Simulation summary

aqueous [CeF3(H2O)4], distorted pentagonal bipyramidal, doublet
functional: B3LYP-D4/C-PCM with no outer waters
shortest bond length from Ce to F: 2.227 Å
longest bond length from Ce to F: 2.283 Å
shortest bond length from Ce to water: 2.662 Å
longest bond length from Ce to water: 2.796 Å

amorphous In-Ga-Zn oxide (In:Ga:Zn = 1:4:1), O atom (bonded to 3 Ga; 3.82 Å from the defect) (the lower in coupling of 2 such) at an O vacancy holding two H (charge 0; as two H on metals; the missing O was bonded to 2 Ga and 1 Zn; nearest metals Ga at 1.8 Å, Ga at 2.4 Å, Zn at 2.6 Å, Ga at 3.0 Å and Ga at 3.6 Å)
functional: r2SCAN meta-GGA
remark: such values missed their lab check; a learned potential made the glass; includes a lasting rearrangement of the glass
quadrupole coupling C_Q of ¹⁷O: 5.53 MHz
field-gradient asymmetry η: 0.43

amorphous InGaZnO_x (In/Ga/Zn molar ratio 1/1/2), O atom (bonded to 2 Ga and 1 Zn; 3.19 Å from the defect) at an O vacancy (charge +2; the missing O was bonded to 4 Zn; nearest metals Zn at 2.2 Å, Zn at 2.5 Å, Zn at 2.6 Å, Ga at 3.3 Å and Ga at 3.6 Å)
functional: r2SCAN meta-GGA
remark: such values missed their lab check; a learned potential made the glass
quadrupole coupling C_Q of ¹⁷O: 6.16 MHz
field-gradient asymmetry η: 0.20

near-interface As vacancy at Al2O3 on As-terminated GaAs(001), 0.7 Å into the GaAs from interface 1, the upper As-terminated (001) face of GaAs against Al2O3, at a site bonded to 2 Al + 2 Ga, Fermi level at the VBM of GaAs, against grey As
functional: HSE06 hybrid DFT
remark: one site in one model; the carrier is trapped on other atoms nearby; not checked against measurements
formation energy (charge -2): 4.90 eV

HfO2 [Pca21], vacancy–C complex (V_O–C_O), charge +1, spin 1/2, on the O site with 4 Hf at a mean 2.18 Å and the O site with 4 Hf at a mean 2.18 Å, about C1 symmetry, nucleus: Hf with 5 O at 2.04 to 2.20 Å and 1 C at 2.18 Å, 2.18 Å from the atom with the most spin
functional: PBEsol on HSE06 geometries
remark: this charge is never the stable one; the electron may be partly the host's own
net spin on the atom (in its Voronoi cell): 0.012 electrons

amorphous indium zinc oxide with an atomic In:Zn ratio of 1:1, Zn atom (bonded to 4 O at 1.92 to 2.04 Å), defect-free, melt-quenched sample 6
functional: HSE06 on r2SCAN geometries
remark: such values missed their lab check; a learned potential made the glass
quadrupole coupling C_Q of ⁶⁷Zn: 29.3 MHz

(CH3)2NNH2* dissociation to CH3N(CH2)NH2* and H* on Ru(0001) with 1.9 preadsorbed methylcyclopentadienyl groups per nm², A = 1.59 nm²
functional: rev-vdW-DF2
remark: this method missed its lab check on clean surfaces' barriers
activation barrier from the adsorbed reactant: 0.57 eV

excess K atom in non-crystalline HfAl2O5, charge state +1, averaged over cells
functional: PBEsol on r2SCAN geometries
remark: not checked against measurements; a learned potential made the glass; the glass settles at the lowest site, which raises the barrier; a lower path may be missing
barrier to migrate 10 Å from its lowest site: 3.28 eV

Br2-induced oxidation in water of the Cd–Te linkage in a Cd(OH)(H2O)2–TeH cluster representing CdTe, 1 M etchant, +3 explicit H2O, multi-step oxidation
functional: ωB97M-V/C-PCM//B3LYP-D4
remark: this method missed its lab check; rough, as its top isn't a saddle; the metal has fewer neighbors than in many solids, so may react far more easily than its film; the metal may hold too few waters; ωB97M-V's barriers on metals are below measured ones
Gibbs energy barrier at 25 °C (largest rise from the reactants or any minimum reached first): 10.3 kJ/mol
log10 of the Eyring rate per bond in s⁻¹ (25 °C, 1 mol/L of etchant): 11.0

amorphous Ga-Zn oxide (Ga:Zn = 5:1), O atom (bonded to 2 Ga and 1 Zn; 2.79 Å from the defect) at an O vacancy (charge 0; the missing O was bonded to 3 Ga; nearest metals Ga at 1.3 Å, Ga at 1.4 Å, Ga at 3.0 Å, Ga at 3.2 Å and Ga at 3.5 Å)
functional: LAK on r2SCAN geometries
remark: such values missed their lab check; a learned potential made the glass; includes a lasting rearrangement of the glass
quadrupole coupling C_Q of ¹⁷O: -5.38 MHz

cubic GaAs, vacancy–Ga complex (V_As–Ga_As), total magnetic moment 0 μB for q = +1 and 1 μB for q = 0, metastable configuration at q = 0
functional: HSE06 hybrid DFT
remark: such barriers missed their lab check, and real ones can be far lower
classical capture barrier from the configuration-coordinate curves (hole capture at charge 0): 0.11 eV

the reaction SiH4* + Cl* → SiH3* + HCl* on Si/Ti-terminated C54-TiSi2(131) (axes a < b < c)
functional: rev-vdW-DF2
remark: this method missed its lab check; the path's real top is probably higher; probably too high; only an estimate, as no saddle converged; a reactant or product has no intact minimum
activation barrier from the separately adsorbed reactants: 1.86 eV